Simulation summary

[DFT-PBE] B1 LaAs, neutral vacancy on the As sublattice (V_As), lanthanum-rich, 32 atoms/cell: defect formation enthalpy ΔHf = 0.02 eV